Computed values

Task: estimate the r2SCAN+rVV10 result for perovskite BaTiO3 with 1 Ga for Ti and 1 Ta for Ti in 8 formula units (lowest arrangement found, stress-free, space group Cm, pseudocubic axes a ≤ b ≤ c) (remark: not checked against measurements; the cell is polar, so this may be a frozen ferroelectric's response; includes local shifts around the defects).
Answer: ionic polarisation (point-charge model, formal valences) 15.6 μC/cm2

Q: What does r2SCAN+rVV10 give for rutile-phase TiO2 doped substitutionally with 1 Lu in place of Ti and interstitially with 1 H per 16 formula units (stress-free P1 cell, most stable atomic arrangement found, axes from the ideal rutile unit cell (a ≤ b)) (remark: not checked against measurements; the rutile cell can't hold a distortion that may lower it; the cell is polar, so this may be a frozen ferroelectric's response; undoped rutile TiO2 comes out much too soft; includes local shifts around the defects)?
A: The ionic polarisation (point-charge model, formal valences) is 6.2 μC/cm2.

Task: estimate the DFT-PBEsol result for rutile TiO2 codoped with 2 Y_Ti and 1 W_Ti per 16 f.u. (stress-free P1 cell, most stable atomic arrangement found, axes from the ideal rutile unit cell (a ≤ b)) (remark: not checked against measurements; the rutile cell can't hold a distortion that may lower it; the cell is polar, so this may be a frozen ferroelectric's response; undoped rutile TiO2 comes out much too soft; includes local shifts around the defects).
Answer: ionic polarisation (point-charge model, formal valences) 14.6 μC/cm2

Q: What does DFT-PBEsol give for a SrZrO3-based perovskite alloy with 1 Sc on the Zr sublattice and 1 F on the O sublattice per 8 formula units (lowest-energy config. found, stress = 0, SG P1, pseudocubic a ≤ b ≤ c) (remark: not checked against measurements; the cell is polar, so this may be a frozen ferroelectric's response; includes local shifts around the defects)?
A: The ionic polarisation (point-charge model, formal valences) is 1.7 μC/cm2.

Task: estimate the DFT (LDA) result for scandium- and phosphorus-doped TiO2 anatase (1 Sc and 1 P in place of titanium in 16 formula units) (lowest-energy configuration found, zero stress, space group P1, axes of the ideal anatase cell with a ≤ b) (remark: not checked against measurements; the cell is polar, so this may be a frozen ferroelectric's response; includes local shifts around the defects).
Answer: ionic polarisation (point-charge model, formal valences) 8.3 μC/cm2

Q: What does DFT (LDA) give for perovskite CaTiO3 with 2 Nd for Ca and 2 Al for Ti in 8 formula units (one quasi-random cell, stress-free, space group Pm, pseudocubic axes a ≤ b ≤ c) (remark: not checked against measurements; the perovskite cell's tilts and polarity may come from its cation order; the cell is polar, so this may be a frozen ferroelectric's response; includes local shifts around the defects)?
A: The ionic polarisation (point-charge model, formal valences) is 2.5 μC/cm2.

Q: What does DFT (LDA) give for an anatase TiO2 supercell of 16 formula units containing 1 substitutional Zn (Ti site) and 1 interstitial Zn (stress-free orthorhombic cell (Pmm2), most stable ordering examined, axes of the anatase prototype with a ≤ b) (remark: not checked against measurements; functionals give different space groups; the cell is polar, so this may be a frozen ferroelectric's response; includes local shifts around the defects)?
A: The ionic polarisation (point-charge model, formal valences) is 3.6 μC/cm2.

Task: estimate the r2SCAN+rVV10 result for SrZrO3 (perovskite, 8 f.u. cell, 1 Zn in place of Sr) (zero stress, Pm, pseudocubic a ≤ b ≤ c) (remark: not checked against measurements; the cell is polar, so this may be a frozen ferroelectric's response; includes local shifts around the defects).
Answer: ionic polarisation (point-charge model, formal valences) 14.5 μC/cm2

Task: estimate the DFT-PBEsol result for a rutile TiO2 supercell (16 formula units) with 1 Lu substituting for Ti and 1 F for O (lowest-energy configuration found, relaxed to zero stress, space group Cm, parent rutile axes with a ≤ b) (remark: not checked against measurements; the rutile cell can't hold a distortion that may lower it; the cell is polar, so this may be a frozen ferroelectric's response; undoped rutile TiO2 comes out much too soft; includes local shifts around the defects).
Answer: ionic polarisation (point-charge model, formal valences) 5.6 μC/cm2

Q: What does DFT-PBEsol give for rock-salt MgO with 4 Be for Mg in 16 formula units (one quasi-random cell, (111) film clamped to the lattice of VN, space group P1, pseudocubic axes a ≤ b ≤ c) (remark: not checked against measurements; for one orientation of the dopants; the film keeps a shear from its dopants' order; includes local shifts around the defects)?
A: The ionic polarisation (point-charge model, formal valences) is 35.4 μC/cm2.

Task: estimate the DFT-PBEsol result for rutile TiO2 with 2 Y for Ti and 1 O vacancy in 8 formula units (lowest arrangement found, (110) film clamped to the lattice of MoO2, space group C2, the ideal rutile cell's axes a ≤ b) (remark: not checked against measurements; the rutile cell is partly reconstructed; an anion lies between two sites, so this means little; functionals give different space groups; for one orientation of the dopants; the film keeps a shear from its dopants' order; undoped rutile TiO2 comes out much too soft; includes local shifts around the defects).
Answer: ionic polarisation (point-charge model, formal valences) 9.5 μC/cm2

Task: estimate the DFT-PBEsol result for a (001)-oriented BaTiO3/CaTiO3 perovskite superlattice (1 and 1 cation planes in turn, stress-free, space group Pmm2, pseudocubic axes a ≤ b) (remark: not checked against measurements; the cell is polar, so this may be a frozen ferroelectric's response; its symmetry isn't settled).
Answer: ionic polarisation (point-charge model, formal valences) 40.3 μC/cm2

Task: estimate the r2SCAN+rVV10 result for a BaTiO3-based perovskite alloy with 1 Y on the Ti sublattice and 1 F on the O sublattice per 8 formula units (lowest-energy config. found, stress = 0, SG P1, pseudocubic a ≤ b ≤ c) (remark: not checked against measurements; the cell is polar, so this may be a frozen ferroelectric's response; includes local shifts around the defects).
Answer: ionic polarisation (point-charge model, formal valences) 22.0 μC/cm2

Task: estimate the DFT-PBEsol result for lanthanum- and antimony-doped TiO2 anatase (1 La and 1 Sb in place of titanium in 16 formula units) (lowest-energy configuration found, zero stress, space group P1, axes of the ideal anatase cell with a ≤ b) (remark: not checked against measurements; functionals give different space groups; the cell is polar, so this may be a frozen ferroelectric's response; includes local shifts around the defects).
Answer: ionic polarisation (point-charge model, formal valences) 7.2 μC/cm2

Task: estimate the r2SCAN+rVV10 result for Bi/K co-doped perovskite SrZrO3 (1 Bi_Sr + 1 K_Sr per 8 f.u.) (lowest-energy config. found, stress = 0, SG P1, pseudocubic a ≤ b ≤ c) (remark: not checked against measurements; functionals give different space groups; the cell is polar, so this may be a frozen ferroelectric's response; includes local shifts around the defects).
Answer: ionic polarisation (point-charge model, formal valences) 9.0 μC/cm2